(100) LaNiCuSi₂ surface in #129, slab thickness = 4.1 Å
functional: PET-OMat-S (machine-learned potential)
surface energy: 1.2 J/m²

ScIn₃S₆ in #146, Ga_{In} defect (site 1 of 3), 1 in every 12 substituted
functional: HSE06
calculated largest energy gap near the Fermi level: 2.319 eV
calculated E_LUMO − E_HOMO: 2.319 eV

(100) BeCdSe₂ surface in #31, slab thickness = 7.8 Å
functional: WC
ionization energy: 6.0 eV

ordered CaLaIr₄As₃.₅P₀.₅ in #107
functional: PET-OMat-S (machine-learned potential)
formation enthalpy: -0.6 eV/atom

Rh₅PtAl₆ in #12, Cd_{Al} defect (next to 6 Al, 2 Pt and 6 Rh), 1 in every 18 substituted
functional: BEEF-vdW
substitution energy E_sub: 2.0 eV

(101̄0) In₃P₂As surface in #186, slab thickness = 3.6 Å
functional: mBEEF
EA: 3.6 eV

Sc3GaO in Cmcm, (110) surface, 12.7 Å film
functional: GAM
calculated band-gap energy: 0.0 eV

(110) Sr₂Sn₂Bi surface in #65, slab thickness = 8.7 Å
functional: PBEsol
near-Fermi-level density of states (DOS, window half-width ≈ 0.2 eV): 0.635 states/eV per atom